Relaxed structures from a DFT study of interstitial H near the interface of amorphous HfO2 on monolayer WSe2

They can include metastable forms and reference structures, such as a clean host or a free molecule. Learned potentials proposed many of the starting structures, and made any amorphous part.

A periodic cell (H9Hf50O104Se32W16, charge +1), relaxed in r2SCAN+rVV10:
211
Lattice="13.1978 0 0 0 11.4296 0 0 0 20.1295" pbc="T T T"
Se 6.985 3.518 1.546
Se 8.655 6.41 1.542
Se 2.021 0.654 1.641
Se 5.322 0.687 1.616
Se 8.67 0.666 1.563
Se 11.962 0.67 1.61
Se 0.392 3.519 1.602
Se 3.652 3.486 1.622
Se 10.33 3.516 1.563
Se 2.022 6.396 1.62
Se 5.294 6.387 1.57
Se 11.965 6.379 1.588
Se 0.393 9.245 1.612
Se 3.651 9.285 1.632
Se 7.016 9.271 1.576
Se 10.322 9.258 1.584
W 8.66 2.58 3.211
W 6.996 5.438 3.19
W 10.3 5.429 3.219
W 5.336 8.316 3.219
W 8.659 8.307 3.228
W 7.016 11.17 3.243
W 2.016 2.558 3.296
W 5.347 2.597 3.26
W 11.94 2.574 3.27
W 0.377 5.424 3.271
W 3.665 5.417 3.25
W 2.036 8.298 3.289
W 11.943 8.28 3.263
W 0.384 11.136 3.305
W 3.685 11.158 3.307
W 10.302 11.154 3.26
Se 5.346 6.392 4.841
Se 5.384 0.704 4.944
Se 8.654 0.696 4.911
Se 3.674 3.525 4.928
Se 10.275 3.543 4.902
Se 7.036 3.556 4.864
Se 2.021 6.377 4.923
Se 8.637 6.383 4.861
Se 11.917 6.374 4.93
Se 3.713 9.233 4.946
Se 6.999 9.249 4.891
Se 10.289 9.242 4.925
Se 2.031 0.66 4.979
Se 11.927 0.677 4.952
Se 0.367 3.535 4.952
Se 0.378 9.223 4.959
H 5.822 6.68 7.06
H 2.843 5.73 7.158
O 5.455 3.449 7.27
H 8.488 7.048 7.327
H 0.371 0.37 7.525
O 3.543 6.104 7.712
O 0.133 10.869 7.688
O 0.943 2.09 7.769
O 10.964 2.528 7.825
O 6.137 6.322 7.905
O 8.401 7.732 8.006
Hf 5.966 1.735 8.088
O 2.821 9.383 8.195
O 4.029 0.976 8.275
O 7.971 1.367 8.465
O 13.088 5.043 8.503
Hf 12.686 3.163 8.619
O 1.046 7.669 8.554
Hf 5 4.715 8.731
O 11.943 8.649 8.912
O 6.034 11.14 8.93
O 10.68 6.403 9.049
Hf 2.398 1.903 9.078
O 3.173 3.804 9.137
Hf 2.993 7.524 9.124
Hf 0.651 9.659 9.084
Hf 10.015 8.271 9.315
Hf 4.082 10.489 9.272
Hf 9.917 2.029 9.35
O 5.004 8.526 9.353
Hf 6.836 7.487 9.489
O 8.765 3.755 9.618
Hf 12.737 6.694 9.569
O 5.811 2.905 9.711
O 9.866 11.223 9.716
O 2.101 11.403 9.78
O 8.111 9.204 9.868
Hf 7.802 11.231 9.886
O 11.776 1.342 10.234
O 0.841 2.942 10.24
O 6.485 5.49 10.198
O 4.058 6.032 10.236
O 11.289 3.644 10.351
Hf 9.908 5.198 10.61
O 1.619 6.237 10.623
O 2.237 9.049 10.635
O 8.786 7.034 10.739
O 13.053 10.57 10.907
Hf 7.296 3.326 11.03
Hf 2.369 4.365 11.003
O 8.364 1.452 11.104
O 3.169 2.126 11.121
O 13.112 8.017 11.217
O 10.488 8.985 11.226
O 4.279 10.771 11.341
Hf 11.165 11.125 11.321
O 11.567 6.057 11.417
O 6.385 7.849 11.6
O 7.046 10.504 11.696
Hf 12.614 2.684 11.789
Hf 1.698 10.958 11.792
Hf 5.223 6.076 11.904
O 8.857 4.337 12.142
Hf 1.714 7.731 12.14
Hf 8.44 8.754 12.077
O 6.271 1.913 12.307
Hf 4.376 1.288 12.413
O 0.905 4.207 12.429
O 3.753 4.686 12.412
O 6.323 4.447 12.53
O 3.814 7.807 12.461
O 0.704 1.221 12.64
Hf 5.267 9.377 12.606
O 11.203 1.291 12.686
Hf 11.69 7.649 12.667
O 9.357 10.669 12.885
Hf 7.624 0.526 13.134
O 1.361 9.492 13.172
O 2.925 0.159 13.325
O 11.838 3.7 13.407
O 9.735 8.055 13.519
O 0.446 7.099 13.634
O 5.585 11.3 13.637
O 7.138 8.954 13.724
O 11.909 9.524 13.679
O 8.527 2.261 13.82
Hf 7.818 4.239 13.942
O 3.658 2.467 13.985
O 7.967 6.24 14.094
O 5.204 6.301 14.085
Hf 10.508 2.42 14.235
Hf 0.076 5.058 14.169
O 11.447 6.193 14.173
Hf 1.784 1.487 14.369
Hf 4.244 4.362 14.432
O 2.645 5.593 14.623
O 4.785 8.997 14.636
Hf 10.231 10.029 14.774
O 0.774 3.136 14.985
O 6.203 3.883 15.098
Hf 6.628 7.539 15.092
Hf 0.336 9.389 15.058
O 7.703 11.37 15.133
O 10.296 0.656 15.247
O 9.579 4.281 15.157
Hf 9.746 6.506 15.16
Hf 3.489 7.292 15.281
O 1.226 11.234 15.431
Hf 5.639 10.716 15.577
O 2.048 8.591 15.814
H 3.607 1.905 16.016
O 10.166 8.355 15.953
O 11.942 10.297 16.047
O 11.467 2.641 16.105
O 13.123 5.248 16.19
O 2.702 1.909 16.367
O 7.937 6.839 16.444
O 5.185 7.121 16.43
O 6.009 1.152 16.643
O 4.206 3.972 16.598
O 6.689 9.341 16.61
O 8.121 2.861 16.88
O 12.876 8.023 16.871
O 4.032 10.989 16.859
Hf 8.311 0.779 16.952
Hf 0.111 3.326 16.962
Hf 11.437 0.61 17.085
Hf 6.199 3.404 17.093
O 10.181 5.862 17.121
O 2.953 6.575 17.104
O 9.633 10.636 17.125
Hf 10.041 3.744 17.261
Hf 1.988 0.084 17.416
O 0.185 1.233 17.452
Hf 10.818 8.966 17.793
Hf 12.321 6.196 17.94
Hf 1.683 7.981 17.862
O 9.983 1.687 17.966
O 6.444 5.146 18.063
Hf 3.287 3.16 18.234
O 11.857 4.144 18.204
O 1.442 3.638 18.341
Hf 4.752 6.491 18.251
Hf 8.183 6.453 18.33
O 1.409 9.935 18.345
O 7.308 0.063 18.532
Hf 5.091 0.489 18.459
O 8.876 8.398 18.586
Hf 7.086 9.43 18.573
O 5.274 2.575 18.717
O 11.744 10.628 18.694
O 3.12 1.126 18.797
O 8.985 4.58 18.936
O 0.799 6.569 18.889
O 6.467 7.505 18.918
O 3.601 8.086 18.948
O 11.266 7.49 18.978
H 12.666 10.49 18.975
O 3.6 5.015 19.204
H 4.09 8.918 19.189
O 5.272 10.09 19.201
H 2.688 5.361 19.3
H 8.46 4.01 19.515

A periodic cell (H9Hf50O104Se32W16, net moment 1 μB), relaxed in r2SCAN+rVV10:
211
Lattice="13.1978 0 0 0 11.4296 0 0 0 20.1295" pbc="T T T"
Se 8.602 6.35 1.544
Se 8.599 0.585 1.57
Se 11.923 0.611 1.594
Se 5.285 0.652 1.559
Se 3.617 3.428 1.624
Se 0.355 3.451 1.592
Se 6.931 3.456 1.555
Se 10.285 3.451 1.559
Se 1.99 6.327 1.607
Se 5.26 6.343 1.568
Se 11.914 6.318 1.576
Se 0.348 9.178 1.608
Se 6.985 9.201 1.606
Se 10.275 9.19 1.588
Se 1.99 0.574 1.667
Se 3.609 9.242 1.664
W 8.617 2.515 3.204
W 3.635 5.362 3.249
W 6.952 5.389 3.197
W 10.251 5.365 3.215
W 8.627 8.238 3.246
W 5.298 8.255 3.236
W 1.973 2.497 3.294
W 5.298 2.486 3.272
W 11.899 2.506 3.262
W 0.337 5.361 3.256
W 1.972 8.222 3.288
W 11.901 8.215 3.26
W 0.315 11.063 3.304
W 3.723 11.144 3.318
W 6.904 11.129 3.257
W 10.279 11.09 3.253
Se 8.604 0.626 4.897
Se 0.323 3.474 4.942
Se 3.629 3.462 4.926
Se 6.995 3.481 4.863
Se 10.232 3.474 4.893
Se 1.979 6.305 4.92
Se 5.305 6.333 4.851
Se 8.598 6.314 4.875
Se 11.875 6.306 4.92
Se 3.66 9.184 4.944
Se 6.959 9.192 4.91
Se 10.256 9.185 4.929
Se 1.996 0.588 4.967
Se 11.882 0.622 4.959
Se 5.374 0.671 5.044
Se 0.331 9.155 4.961
H 5.878 6.609 7.019
H 2.883 5.757 7.094
O 5.429 3.47 7.275
H 8.477 7.056 7.314
H 0.383 0.386 7.526
O 3.551 6.103 7.703
O 0.994 2.129 7.77
O 11.026 2.487 7.836
O 0.119 10.908 7.754
O 6.177 6.29 7.887
Hf 5.999 1.734 8.029
O 8.401 7.729 8.007
O 2.802 9.458 8.199
O 4.044 1.002 8.277
O 8.011 1.37 8.456
O 13.137 5.072 8.477
O 1.068 7.694 8.548
Hf 12.725 3.202 8.603
Hf 5.017 4.716 8.744
O 11.951 8.656 8.906
O 10.701 6.407 9.025
O 6.05 11.198 8.95
Hf 2.428 1.922 9.087
Hf 3.042 7.574 9.061
Hf 0.68 9.678 9.114
O 3.182 3.858 9.203
O 5.055 8.634 9.223
Hf 9.935 2.021 9.341
Hf 10.018 8.273 9.299
Hf 4.098 10.534 9.28
Hf 12.757 6.722 9.532
Hf 6.795 7.506 9.451
O 8.8 3.746 9.599
O 5.836 2.893 9.688
O 9.884 11.194 9.715
O 2.114 0.016 9.83
O 8.117 9.201 9.859
Hf 7.824 11.244 9.88
O 4.285 6.289 10.137
O 0.826 2.895 10.242
O 6.566 5.428 10.203
O 11.333 3.653 10.313
O 11.711 1.333 10.354
Hf 9.94 5.188 10.577
O 1.762 6.235 10.604
O 2.283 9.065 10.63
O 8.837 7.039 10.752
O 13.069 10.576 10.949
Hf 7.295 3.358 11.006
Hf 2.322 4.32 11.045
O 8.386 1.456 11.107
O 3.191 2.159 11.149
O 13.168 8.014 11.168
O 10.524 8.975 11.222
O 11.602 6.06 11.395
O 4.305 10.8 11.358
Hf 11.163 11.08 11.351
O 6.4 7.881 11.537
O 7.084 10.513 11.698
Hf 12.616 2.614 11.812
Hf 5.296 6.101 11.874
Hf 1.716 10.975 11.851
Hf 8.448 8.737 12.049
O 8.873 4.35 12.108
Hf 1.786 7.724 12.117
O 6.293 1.934 12.314
O 3.776 4.764 12.33
Hf 4.4 1.291 12.418
O 0.819 4.215 12.38
O 3.837 7.881 12.51
O 0.777 1.249 12.645
O 6.344 4.446 12.555
Hf 11.745 7.642 12.619
Hf 5.305 9.406 12.652
O 11.306 1.143 12.859
O 9.386 10.682 12.878
Hf 7.613 0.544 13.123
O 1.4 9.468 13.193
O 11.706 3.68 13.334
O 2.962 0.19 13.385
O 0.451 7.029 13.53
O 9.814 8.131 13.538
O 7.178 8.906 13.673
O 12.008 9.518 13.683
O 5.614 11.298 13.65
O 8.582 2.25 13.849
Hf 7.914 4.273 13.926
O 3.72 2.547 13.974
O 5.288 6.404 13.985
Hf 13.17 5.049 14.091
O 8.089 6.277 14.065
O 11.42 6.216 14.155
Hf 10.552 2.342 14.284
Hf 1.877 1.567 14.445
Hf 4.331 4.469 14.394
O 2.755 5.692 14.552
O 4.847 9.076 14.678
Hf 10.319 9.954 14.651
O 0.693 3.153 14.806
O 6.307 4.159 15.119
Hf 6.687 7.537 15.103
Hf 0.396 9.399 15.117
O 7.668 11.377 15.131
H 4.869 1.89 15.231
O 9.626 4.263 15.208
Hf 9.773 6.542 15.219
Hf 3.55 7.394 15.223
O 10.123 0.53 15.491
O 1.125 11.315 15.454
Hf 5.67 10.812 15.676
O 2.201 8.777 15.79
O 5.541 1.563 15.853
O 9.977 8.473 16.023
O 11.546 2.548 16.075
O 13.161 5.199 16.098
O 11.83 10.255 16.148
O 5.207 6.998 16.35
O 2.322 2.069 16.448
O 4.203 4.028 16.487
O 7.948 6.693 16.464
O 6.711 9.203 16.496
O 13.117 7.919 16.604
Hf 8.452 0.777 16.841
O 8.076 2.78 16.888
Hf 0.273 3.281 16.867
Hf 6.175 3.421 17.011
O 2.955 6.659 17.048
O 4.011 11.02 17.006
O 10.291 5.88 17.113
Hf 11.549 0.608 17.198
Hf 10.141 3.757 17.267
Hf 1.953 0.155 17.4
O 6.657 0.121 17.615
O 0.134 1.273 17.658
Hf 12.415 6.224 17.799
Hf 1.708 8.056 17.818
O 9.048 10.556 17.847
Hf 10.534 9.017 17.932
O 10.054 1.685 17.972
Hf 3.229 3.127 18.048
O 11.941 4.14 18.102
O 6.36 5.101 18.129
Hf 4.707 6.5 18.204
O 1.459 3.843 18.3
O 1.274 9.992 18.275
Hf 8.043 6.359 18.374
Hf 7.182 9.481 18.405
O 5.238 2.433 18.518
Hf 4.895 0.408 18.694
O 8.823 8.21 18.742
O 0.809 6.665 18.842
O 6.418 7.563 18.781
O 11.427 7.608 18.835
O 11.632 10.622 18.767
O 2.978 1.17 18.852
O 8.987 4.523 18.886
O 3.626 8.14 18.909
H 12.556 10.38 18.979
O 3.661 4.952 19.127
H 2.747 5.25 19.304
H 4.129 8.87 19.32
O 5.522 10.105 19.375
H 8.535 3.907 19.481

A periodic cell (H9Hf50O104Se32W16, charge +1), relaxed in r2SCAN+rVV10:
211
Lattice="13.1978 0 0 0 11.4296 0 0 0 20.1295" pbc="T T T"
Se 6.936 3.465 1.547
Se 1.975 0.598 1.649
Se 5.27 0.64 1.637
Se 8.611 0.598 1.559
Se 11.918 0.611 1.609
Se 3.611 3.441 1.617
Se 0.35 3.459 1.593
Se 10.284 3.458 1.56
Se 1.982 6.341 1.608
Se 5.259 6.341 1.574
Se 11.913 6.328 1.575
Se 8.605 6.352 1.552
Se 0.35 9.191 1.611
Se 3.616 9.229 1.648
Se 6.985 9.193 1.603
Se 10.271 9.193 1.593
W 8.613 2.52 3.204
W 3.621 5.364 3.249
W 6.952 5.378 3.199
W 10.256 5.37 3.218
W 5.301 8.26 3.238
W 1.975 2.506 3.294
W 11.896 2.515 3.264
W 5.298 2.552 3.268
W 0.331 5.369 3.256
W 1.99 8.24 3.289
W 8.616 8.243 3.252
W 11.902 8.223 3.263
W 0.338 11.08 3.308
W 3.634 11.104 3.32
W 6.969 11.1 3.252
W 10.257 11.096 3.257
Se 5.299 6.329 4.847
Se 8.61 0.638 4.907
Se 5.338 0.651 4.949
Se 0.321 3.483 4.942
Se 3.626 3.476 4.934
Se 6.997 3.493 4.867
Se 10.231 3.48 4.897
Se 1.972 6.317 4.918
Se 8.598 6.313 4.874
Se 11.877 6.314 4.924
Se 6.958 9.191 4.918
Se 10.255 9.189 4.931
Se 1.981 0.611 4.985
Se 11.88 0.622 4.951
Se 0.335 9.167 4.963
Se 3.662 9.175 4.954
H 5.834 6.652 7.028
H 2.818 5.685 7.189
O 5.447 3.455 7.268
H 8.498 7.019 7.326
H 0.384 0.386 7.541
O 3.544 6.089 7.684
O 0.129 10.897 7.735
O 0.991 2.117 7.761
O 11.029 2.482 7.827
O 6.156 6.307 7.876
O 8.418 7.711 7.998
Hf 5.992 1.743 8.082
O 2.819 9.444 8.181
O 4.045 0.99 8.27
O 8.005 1.369 8.453
O 13.146 5.067 8.456
O 1.075 7.689 8.533
Hf 12.728 3.199 8.601
Hf 5.013 4.723 8.732
O 11.962 8.649 8.899
O 6.053 11.182 8.949
O 10.714 6.398 9.024
Hf 2.425 1.91 9.084
Hf 3.041 7.566 9.063
Hf 0.683 9.672 9.108
O 3.184 3.843 9.18
O 5.053 8.606 9.236
Hf 9.945 2.02 9.342
Hf 10.033 8.263 9.297
Hf 4.099 10.517 9.279
Hf 6.817 7.5 9.45
Hf 12.774 6.711 9.53
O 8.805 3.747 9.595
O 5.824 2.895 9.703
O 9.892 11.2 9.71
O 2.117 0.001 9.818
O 8.13 9.195 9.847
Hf 7.834 11.235 9.875
O 4.235 6.23 10.148
O 0.836 2.899 10.234
O 6.557 5.438 10.178
O 11.724 1.333 10.346
O 11.341 3.65 10.304
Hf 9.952 5.184 10.579
O 1.727 6.229 10.594
O 2.294 9.051 10.613
O 8.842 7.031 10.745
O 13.08 10.576 10.941
Hf 7.312 3.357 11.008
Hf 2.338 4.326 11.03
O 8.389 1.454 11.101
O 3.194 2.146 11.138
O 13.171 8.02 11.163
O 10.531 8.972 11.215
Hf 11.175 11.079 11.345
O 11.615 6.055 11.395
O 4.299 10.794 11.357
O 6.404 7.871 11.53
O 7.09 10.507 11.687
Hf 12.632 2.614 11.81
Hf 1.728 10.977 11.846
Hf 5.29 6.095 11.868
Hf 8.455 8.733 12.044
O 8.886 4.337 12.107
Hf 1.785 7.723 12.111
O 6.3 1.937 12.312
O 3.78 4.746 12.338
Hf 4.405 1.292 12.418
O 0.839 4.211 12.377
O 6.362 4.455 12.537
O 3.842 7.868 12.491
O 0.786 1.246 12.643
Hf 11.751 7.64 12.615
Hf 5.306 9.399 12.637
O 11.312 1.144 12.851
O 9.391 10.678 12.869
Hf 7.62 0.541 13.112
O 1.411 9.468 13.184
O 11.723 3.68 13.332
O 2.969 0.188 13.386
O 0.457 7.037 13.533
O 9.819 8.125 13.531
O 5.621 11.293 13.636
O 7.181 8.903 13.664
O 12.012 9.52 13.677
O 8.589 2.245 13.847
Hf 7.915 4.266 13.924
O 3.723 2.541 13.978
O 5.284 6.393 13.979
Hf 13.188 5.049 14.089
O 8.093 6.27 14.054
O 11.431 6.213 14.154
Hf 10.561 2.343 14.275
Hf 1.881 1.562 14.446
Hf 4.32 4.466 14.398
O 2.744 5.692 14.552
Hf 10.322 9.951 14.643
O 4.846 9.069 14.662
O 0.705 3.153 14.81
O 6.302 4.143 15.109
Hf 6.686 7.528 15.085
Hf 0.397 9.393 15.109
O 7.672 11.372 15.118
H 4.862 1.884 15.236
O 9.631 4.261 15.204
Hf 9.779 6.537 15.207
Hf 3.548 7.393 15.22
O 10.13 0.529 15.483
O 1.125 11.309 15.455
Hf 5.678 10.803 15.654
O 2.2 8.775 15.791
O 5.531 1.552 15.861
O 9.98 8.467 16.014
O 11.553 2.545 16.072
O 13.168 5.198 16.099
O 11.83 10.248 16.147
O 5.208 6.996 16.34
O 7.947 6.69 16.447
O 2.33 2.061 16.452
O 4.204 4.027 16.495
O 6.713 9.194 16.481
O 13.117 7.92 16.608
Hf 8.459 0.775 16.825
O 8.077 2.777 16.886
Hf 0.276 3.281 16.867
Hf 6.175 3.414 17.006
O 2.958 6.657 17.049
O 4.014 11.002 16.999
O 10.284 5.881 17.115
Hf 11.552 0.607 17.19
Hf 10.145 3.754 17.261
Hf 1.946 0.149 17.401
O 6.664 0.108 17.592
O 0.138 1.269 17.66
Hf 12.414 6.225 17.796
Hf 1.708 8.053 17.816
O 9.053 10.551 17.837
Hf 10.545 9.015 17.918
O 10.056 1.682 17.967
Hf 3.232 3.118 18.049
O 11.942 4.142 18.101
O 6.368 5.096 18.124
Hf 4.715 6.493 18.192
O 1.463 3.83 18.31
O 1.281 9.987 18.291
Hf 8.053 6.357 18.35
Hf 7.192 9.477 18.382
O 5.248 2.423 18.527
Hf 4.899 0.395 18.654
O 8.828 8.209 18.734
O 0.81 6.661 18.844
O 6.424 7.561 18.776
O 11.427 7.609 18.839
O 11.636 10.621 18.765
O 2.986 1.157 18.854
O 8.99 4.521 18.885
O 3.637 8.136 18.91
H 12.563 10.376 18.962
O 3.66 4.953 19.128
H 2.739 5.252 19.268
H 4.146 8.869 19.305
H 8.509 3.897 19.446
O 5.557 10.131 19.399

A periodic cell (H9Hf50O104Se32W16, charge +1), relaxed in r2SCAN+rVV10:
211
Lattice="13.1978 0 0 0 11.4296 0 0 0 20.1295" pbc="T T T"
Se 8.666 0.651 1.538
Se 6.978 3.501 1.519
Se 10.324 3.498 1.544
Se 5.282 6.365 1.542
Se 8.648 6.39 1.518
Se 7.003 9.254 1.543
Se 2.006 0.64 1.616
Se 5.313 0.668 1.576
Se 11.952 0.656 1.594
Se 0.381 3.503 1.581
Se 3.641 3.474 1.593
Se 2.012 6.374 1.592
Se 11.956 6.361 1.569
Se 0.38 9.228 1.589
Se 10.313 9.24 1.562
Se 3.639 9.267 1.599
W 5.335 2.58 3.227
W 8.651 2.563 3.188
W 0.369 5.407 3.25
W 3.655 5.399 3.226
W 6.985 5.421 3.163
W 10.291 5.411 3.199
W 5.324 8.297 3.188
W 8.647 8.289 3.2
W 11.933 8.262 3.242
W 10.291 11.136 3.24
W 7.006 11.154 3.21
W 2.009 2.543 3.272
W 11.932 2.558 3.253
W 2.026 8.279 3.26
W 0.375 11.119 3.284
W 3.675 11.141 3.273
Se 7.021 3.537 4.836
Se 5.335 6.376 4.815
Se 8.624 6.367 4.836
Se 5.373 0.685 4.908
Se 8.64 0.678 4.886
Se 11.918 0.658 4.933
Se 0.362 3.518 4.933
Se 3.669 3.507 4.904
Se 10.263 3.525 4.884
Se 2.015 6.361 4.9
Se 11.908 6.357 4.91
Se 0.371 9.205 4.937
Se 3.702 9.217 4.915
Se 6.986 9.233 4.859
Se 10.275 9.222 4.902
Se 2.026 0.643 4.953
H 5.812 6.698 7.047
H 2.807 5.707 7.195
O 5.453 3.442 7.254
H 8.503 7.018 7.319
H 0.387 0.364 7.532
O 3.533 6.096 7.704
O 0.153 10.864 7.703
O 0.957 2.088 7.773
O 10.989 2.53 7.82
O 6.126 6.335 7.889
O 8.418 7.707 7.993
Hf 5.97 1.732 8.082
O 2.847 9.388 8.191
O 4.035 0.969 8.274
O 7.979 1.367 8.455
O 13.126 5.043 8.511
Hf 12.706 3.165 8.628
O 1.062 7.68 8.556
Hf 5 4.715 8.712
O 11.958 8.651 8.915
O 6.041 11.139 8.926
O 10.706 6.395 9.038
Hf 2.41 1.894 9.084
O 3.184 3.799 9.141
Hf 3.008 7.531 9.125
Hf 0.669 9.665 9.111
Hf 9.94 2.028 9.341
Hf 10.032 8.26 9.303
Hf 4.088 10.488 9.285
O 5.025 8.531 9.369
Hf 6.853 7.48 9.476
O 8.787 3.754 9.601
Hf 12.759 6.698 9.569
O 5.817 2.907 9.694
O 9.883 11.224 9.697
O 8.129 9.195 9.842
O 2.108 11.401 9.802
Hf 7.82 11.222 9.859
O 11.789 1.344 10.236
O 0.862 2.932 10.247
O 6.5 5.482 10.172
O 4.077 6.037 10.222
O 11.314 3.644 10.347
Hf 9.939 5.189 10.6
O 1.639 6.249 10.627
O 2.269 9.048 10.63
O 8.804 7.029 10.727
O 13.069 10.583 10.932
Hf 7.306 3.338 11.001
Hf 2.375 4.374 10.998
O 8.381 1.443 11.094
O 3.186 2.094 11.122
O 13.131 8.033 11.207
O 10.501 8.982 11.214
Hf 11.174 11.124 11.315
O 11.587 6.067 11.413
O 4.29 10.77 11.36
O 6.412 7.84 11.603
O 7.076 10.491 11.671
Hf 12.654 2.664 11.81
Hf 1.703 11.008 11.84
Hf 5.237 6.066 11.89
O 8.882 4.324 12.121
Hf 1.728 7.756 12.142
Hf 8.462 8.748 12.064
O 6.287 1.925 12.284
Hf 4.389 1.288 12.428
O 0.911 4.223 12.417
O 3.777 4.673 12.388
O 6.357 4.456 12.502
O 3.832 7.807 12.465
Hf 5.284 9.366 12.581
O 0.746 1.241 12.685
O 11.23 1.279 12.692
Hf 11.71 7.655 12.664
O 9.385 10.669 12.857
Hf 7.666 0.547 13.072
O 1.363 9.511 13.183
O 2.957 0.158 13.385
O 11.849 3.7 13.402
O 9.751 8.052 13.504
O 0.45 7.103 13.619
O 5.65 11.301 13.604
O 7.16 8.969 13.739
O 11.912 9.524 13.704
O 8.563 2.257 13.805
Hf 7.849 4.23 13.916
O 3.68 2.477 13.977
O 7.994 6.235 14.059
O 5.223 6.289 14.069
Hf 10.539 2.409 14.236
Hf 0.091 5.062 14.158
O 11.461 6.195 14.172
Hf 4.254 4.353 14.425
Hf 1.873 1.509 14.489
O 2.65 5.602 14.583
O 4.825 8.994 14.625
Hf 10.215 10.028 14.768
O 0.766 3.147 14.965
O 6.227 3.87 15.057
Hf 9.757 6.5 15.147
Hf 6.643 7.502 15.07
Hf 0.327 9.39 15.085
O 7.785 11.354 15.099
O 10.315 0.643 15.246
O 9.6 4.274 15.152
Hf 3.501 7.291 15.253
Hf 5.824 10.662 15.491
O 1.169 11.235 15.513
O 2.053 8.573 15.79
O 10.114 8.356 15.945
O 11.476 2.614 16.121
O 11.904 10.263 16.1
O 13.135 5.234 16.19
H 3.818 0.532 16.282
O 2.545 1.865 16.442
O 7.931 6.764 16.423
O 5.194 7.124 16.417
O 4.217 3.978 16.528
O 6.076 1.058 16.642
O 6.783 9.293 16.59
O 4.03 11.085 16.681
O 12.873 8.004 16.843
O 8.113 2.856 16.855
Hf 8.29 0.776 16.984
Hf 0.139 3.32 16.953
Hf 11.363 0.595 17.113
Hf 6.197 3.418 17.053
O 10.19 5.861 17.118
O 2.958 6.555 17.068
O 9.597 10.634 17.144
Hf 10.051 3.745 17.248
Hf 1.748 0.187 17.522
O 0.04 1.244 17.652
Hf 1.688 7.961 17.838
Hf 10.814 8.944 17.776
Hf 12.326 6.182 17.933
O 9.936 1.695 17.987
O 6.44 5.126 18.041
Hf 3.255 3.058 18.078
O 11.863 4.136 18.191
Hf 4.73 6.453 18.227
Hf 8.175 6.422 18.315
O 1.417 9.903 18.335
O 1.443 3.638 18.36
Hf 5.143 0.488 18.473
O 7.313 0.04 18.595
O 5.261 2.562 18.646
O 8.877 8.357 18.57
Hf 7.101 9.392 18.566
O 11.637 10.614 18.742
O 3.155 1.051 18.782
O 8.984 4.558 18.923
O 0.802 6.56 18.873
O 6.463 7.48 18.903
O 11.29 7.492 18.973
O 3.579 8.029 18.956
O 5.22 10.035 19.037
O 3.625 4.927 19.12
H 12.509 10.505 19.15
H 2.707 5.242 19.24
H 4.073 8.871 19.151
H 8.464 3.977 19.496
